Computed values

HSE06 hybrid DFT run on Sr3Ga4O9 (P-1) finished: electronic part of the relative permittivity (εel) = 2.99, refractive index = 1.73, Δn = 0.017, sub-gap reflectivity R = 0.071, clamped-ion polarisability = 23.0 Å³ per formula unit
HSE06 hybrid DFT run on CdC2H3PO3·H2O (Pmn2_1) finished: electronic part of the relative permittivity (εel) = 2.72, refractive index = 1.65, Δn = 0.100, sub-gap reflectivity R = 0.060, clamped-ion polarisability = 11.3 Å³ per formula unit